First-principles data

ZnV2O6 (space group Amm2) by DFT-r2SCAN → number of electrons in occupied 3d states per Zn atom 9.9, zinc 3d band centre (filled states only, valence band top at zero) -4.28 eV, number of electrons in occupied 3d states per V atom 2.9, vanadium 3d band centre (filled states only, valence band top at zero) -3.47 eV, number of electrons in occupied 2p states per O atom 4.8, oxygen 2p band centre (filled states only, valence band top at zero) -2.51 eV
scandium zirconium sulfide Sc2ZrS (space group R3m, no. 160) by DFT-r2SCAN → C_abs/V of a small sphere in water (400–700 nm) 20 μm²/μm³, C_abs/V of a small sphere in water (700–1350 nm) 5.7 μm²/μm³
PdF2 (space group Pbca) by DFT-r2SCAN → K/G 2.85, longitudinal acoustic velocity 2.94 km/s, speed of sound (transverse waves) 1.44 km/s, Debye velocity 1.61 km/s, characteristic Debye temperature Θ 199 K, minimum lattice contribution to the thermal conductivity 0.56 W/m·K
ordered Mg0.2Hg0.8Se (space group P3m1, no. 156) by r²SCAN+rVV10 → cell volume per atom 28.4 Å³/atom